{"formula": "clean copper (111) surface", "case": "HfI4 adsorbed on a full inhibitor layer of ethanol (bound by EtOH → C2H5O* + ½ H2; 4.7 per nm²), A = 1.48 nm², P = 10 Pa", "xc": "transition-state theory on rev-vdW-DF2//r²SCAN+rVV10", "remark": "not checked against measurements; with estimated vibrations", "log10(equilibrium coverage) of the molecularly adsorbed species at 250 °C, as a fraction of sites and with reactions neglected": -10.9}
{"formula": "a free-standing (111) film of 4 cation layers cut from non-polar orthorhombic (Pbcn) ZrO2", "case": "indexed on a 5.0 × 5.6 × 5.2 Å cell, bare", "xc": "r²SCAN+rVV10", "remark": "not checked against measurements; the Pbcn crystal isn't quite a minimum; it may have no barrier to the lower form; only metastable", "in-plane surface stress τ in the direction of the 7.22 Å cell vector (positive in tension) [N/m]": 2.08, "in-plane surface stress normal to the 7.22 Å lattice vector (positive = tensile) [N/m]": 1.66, "magnitude of the surface shear stress along the 7.22 Å cell edge [N/m]": 0.34}